According to r2SCAN meta-GGA, Pd8Cu (I4/mmm, No. 139) has an intraband plasma frequency of 5.95 eV, an RMS Fermi velocity of 3.72 ×10⁵ m/s, a bulk resistivity × electron mean free path of 6.55 ×10⁻¹⁶ Ω m², a minimum plasma frequency of 5.88 eV, a ħω_p (max) of 6.07 eV and a figure of merit ρλ along the optimal transport axis of 6.54 ×10⁻¹⁶ Ω m². At the r2SCAN meta-GGA level, Y5Mg3 (P4/mmm, No. 123) shows an intraband plasma frequency of 2.27 eV, an RMS Fermi velocity of 2.66 ×10⁵ m/s, a bulk resistivity × electron mean free path of 27.4 ×10⁻¹⁶ Ω m², a minimum plasma frequency of 1.01 eV, a ħω_p (max) of 2.69 eV and a figure of merit ρλ along the optimal transport axis of 19.7 ×10⁻¹⁶ Ω m². At the r2SCAN meta-GGA level, ZrRu2 (Fd-3m, No. 227) shows an intraband plasma frequency of 2.52 eV, an RMS Fermi velocity of 1.79 ×10⁵ m/s and a bulk resistivity × electron mean free path of 15.2 ×10⁻¹⁶ Ω m². According to r2SCAN meta-GGA, Fe3Zn (Cmmm) has an intraband plasma frequency of 4.19 eV, an RMS Fermi velocity of 4.76 ×10⁵ m/s, a bulk resistivity × electron mean free path of 14.3 ×10⁻¹⁶ Ω m², a minimum plasma frequency of 1.59 eV, a ħω_p (max) of 5.17 eV and a figure of merit ρλ along the optimal transport axis of 9.96 ×10⁻¹⁶ Ω m². According to r2SCAN meta-GGA, LaPO (Cmcm, No. 63) has an intraband plasma frequency of 3.49 eV, an RMS Fermi velocity of 6.97 ×10⁵ m/s, a bulk resistivity × electron mean free path of 34.0 ×10⁻¹⁶ Ω m², a minimum plasma frequency of 0.29 eV, a ħω_p (max) of 5.64 eV and a figure of merit ρλ along the optimal transport axis of 14.7 ×10⁻¹⁶ Ω m². At the r²SCAN+rVV10 level, La3HfSb5 (P63/mcm, No. 193) shows an intraband plasma frequency of 3.00 eV, an RMS Fermi velocity of 5.76 ×10⁵ m/s, a bulk resistivity × electron mean free path of 39.9 ×10⁻¹⁶ Ω m², a minimum plasma frequency of 1.60 eV, a ħω_p (max) of 4.67 eV and a figure of merit ρλ along the optimal transport axis of 20.0 ×10⁻¹⁶ Ω m². According to r2SCAN meta-GGA, NbNi4Zn (F-43m, No. 216) has an intraband plasma frequency of 3.22 eV, an RMS Fermi velocity of 2.61 ×10⁵ m/s, a bulk resistivity × electron mean free path of 13.1 ×10⁻¹⁶ Ω m² and a transport spin polarization of 20 %. According to r2SCAN meta-GGA, SrCaAuZn (Amm2) has an intraband plasma frequency of 4.04 eV, an RMS Fermi velocity of 5.46 ×10⁵ m/s, a bulk resistivity × electron mean free path of 18.6 ×10⁻¹⁶ Ω m², a minimum plasma frequency of 3.07 eV, a ħω_p (max) of 4.86 eV and a figure of merit ρλ along the optimal transport axis of 14.0 ×10⁻¹⁶ Ω m². At the r2SCAN meta-GGA level, La5Sn3 (P63/mcm, No. 193) shows an intraband plasma frequency of 1.62 eV, an RMS Fermi velocity of 2.52 ×10⁵ m/s, a bulk resistivity × electron mean free path of 51.0 ×10⁻¹⁶ Ω m², a minimum plasma frequency of 1.04 eV, a ħω_p (max) of 2.38 eV and a figure of merit ρλ along the optimal transport axis of 24.3 ×10⁻¹⁶ Ω m². According to r2SCAN meta-GGA, Ti5Ge4 (Pnma, No. 62) has an intraband plasma frequency of 1.61 eV, an RMS Fermi velocity of 1.73 ×10⁵ m/s, a bulk resistivity × electron mean free path of 35.9 ×10⁻¹⁶ Ω m², a minimum plasma frequency of 1.52 eV, a ħω_p (max) of 1.74 eV and a figure of merit ρλ along the optimal transport axis of 31.9 ×10⁻¹⁶ Ω m². At the r2SCAN meta-GGA level, Rb10Au4S (R-3m, No. 166) shows an intraband plasma frequency of 1.36 eV, an RMS Fermi velocity of 2.35 ×10⁵ m/s, a bulk resistivity × electron mean free path of 67.4 ×10⁻¹⁶ Ω m², a minimum plasma frequency of 0.85 eV, a ħω_p (max) of 1.56 eV and a figure of merit ρλ along the optimal transport axis of 52.4 ×10⁻¹⁶ Ω m². According to r2SCAN meta-GGA, TiAuZn (P-6m2, No. 187) has an intraband plasma frequency of 3.60 eV, an RMS Fermi velocity of 3.76 ×10⁵ m/s, a bulk resistivity × electron mean free path of 15.2 ×10⁻¹⁶ Ω m², a minimum plasma frequency of 2.61 eV, a ħω_p (max) of 5.03 eV and a figure of merit ρλ along the optimal transport axis of 8.30 ×10⁻¹⁶ Ω m². According to r2SCAN meta-GGA, Ni3Rh4Ir2 (C2/m, No. 12) has an intraband plasma frequency of 4.74 eV, an RMS Fermi velocity of 3.03 ×10⁵ m/s, a bulk resistivity × electron mean free path of 7.47 ×10⁻¹⁶ Ω m², a minimum plasma frequency of 4.44 eV, a ħω_p (max) of 4.96 eV and a figure of merit ρλ along the optimal transport axis of 6.83 ×10⁻¹⁶ Ω m². According to r2SCAN meta-GGA, MgRh2 (P63/mmc) has an intraband plasma frequency of 4.81 eV, an RMS Fermi velocity of 4.70 ×10⁵ m/s, a bulk resistivity × electron mean free path of 10.8 ×10⁻¹⁶ Ω m², a minimum plasma frequency of 3.36 eV, a ħω_p (max) of 5.39 eV and a figure of merit ρλ along the optimal transport axis of 9.24 ×10⁻¹⁶ Ω m². At the r2SCAN meta-GGA level, Tl8Bi (I4/mmm, No. 139) shows an intraband plasma frequency of 5.38 eV, an RMS Fermi velocity of 8.99 ×10⁵ m/s, a bulk resistivity × electron mean free path of 16.0 ×10⁻¹⁶ Ω m², a minimum plasma frequency of 5.25 eV, a ħω_p (max) of 5.63 eV and a figure of merit ρλ along the optimal transport axis of 13.8 ×10⁻¹⁶ Ω m². At the r2SCAN meta-GGA level, Ta5Pt3 (Cmmm, No. 65) shows an intraband plasma frequency of 4.16 eV, an RMS Fermi velocity of 3.89 ×10⁵ m/s, a bulk resistivity × electron mean free path of 12.2 ×10⁻¹⁶ Ω m², a minimum plasma frequency of 3.25 eV, a ħω_p (max) of 4.61 eV and a figure of merit ρλ along the optimal transport axis of 10.0 ×10⁻¹⁶ Ω m². At the r2SCAN meta-GGA level, Ti2V2Al (I4/mmm, No. 139) shows an intraband plasma frequency of 3.18 eV, an RMS Fermi velocity of 2.73 ×10⁵ m/s, a bulk resistivity × electron mean free path of 14.1 ×10⁻¹⁶ Ω m², a minimum plasma frequency of 1.85 eV, a ħω_p (max) of 3.67 eV and a figure of merit ρλ along the optimal transport axis of 10.7 ×10⁻¹⁶ Ω m². According to r2SCAN meta-GGA, La3In (P63/mmc, No. 194) has an intraband plasma frequency of 2.79 eV, an RMS Fermi velocity of 2.94 ×10⁵ m/s, a bulk resistivity × electron mean free path of 20.7 ×10⁻¹⁶ Ω m², a minimum plasma frequency of 2.11 eV, a ħω_p (max) of 3.07 eV and a figure of merit ρλ along the optimal transport axis of 17.4 ×10⁻¹⁶ Ω m². According to r2SCAN meta-GGA, SrCuAuP (P4/nmm, No. 129) has an intraband plasma frequency of 4.49 eV, an RMS Fermi velocity of 6.32 ×10⁵ m/s, a bulk resistivity × electron mean free path of 19.0 ×10⁻¹⁶ Ω m², a minimum plasma frequency of 1.60 eV, a ħω_p (max) of 5.38 eV and a figure of merit ρλ along the optimal transport axis of 13.5 ×10⁻¹⁶ Ω m². At the r2SCAN meta-GGA level, Y2Fe3Ru (P63/mmc, No. 194) shows an intraband plasma frequency of 2.63 eV, an RMS Fermi velocity of 2.46 ×10⁵ m/s, a bulk resistivity × electron mean free path of 22.2 ×10⁻¹⁶ Ω m², a minimum plasma frequency of 2.27 eV, a ħω_p (max) of 3.23 eV and a figure of merit ρλ along the optimal transport axis of 16.0 ×10⁻¹⁶ Ω m². According to r2SCAN meta-GGA, YbAgSb (Pnma, No. 62) has an intraband plasma frequency of 1.37 eV, an RMS Fermi velocity of 2.62 ×10⁵ m/s, a bulk resistivity × electron mean free path of 80.6 ×10⁻¹⁶ Ω m², a minimum plasma frequency of 0.97 eV, a ħω_p (max) of 1.61 eV and a figure of merit ρλ along the optimal transport axis of 65.9 ×10⁻¹⁶ Ω m². At the r2SCAN meta-GGA level, TaW2MnB4 (Pmm2) shows an intraband plasma frequency of 4.44 eV, an RMS Fermi velocity of 5.19 ×10⁵ m/s, a bulk resistivity × electron mean free path of 13.9 ×10⁻¹⁶ Ω m², a minimum plasma frequency of 4.17 eV, a ħω_p (max) of 4.75 eV and a figure of merit ρλ along the optimal transport axis of 11.5 ×10⁻¹⁶ Ω m². According to r2SCAN meta-GGA, Sr2Ni3CuGe4 (P-4m2, No. 115) has an intraband plasma frequency of 4.67 eV, an RMS Fermi velocity of 5.39 ×10⁵ m/s, a bulk resistivity × electron mean free path of 12.8 ×10⁻¹⁶ Ω m², a minimum plasma frequency of 3.58 eV, a ħω_p (max) of 5.13 eV and a figure of merit ρλ along the optimal transport axis of 10.3 ×10⁻¹⁶ Ω m². According to r2SCAN meta-GGA, MgHfAu4 (C2/m) has an intraband plasma frequency of 4.52 eV, an RMS Fermi velocity of 6.84 ×10⁵ m/s, a bulk resistivity × electron mean free path of 17.7 ×10⁻¹⁶ Ω m², a minimum plasma frequency of 3.51 eV, a ħω_p (max) of 5.09 eV and a figure of merit ρλ along the optimal transport axis of 13.4 ×10⁻¹⁶ Ω m².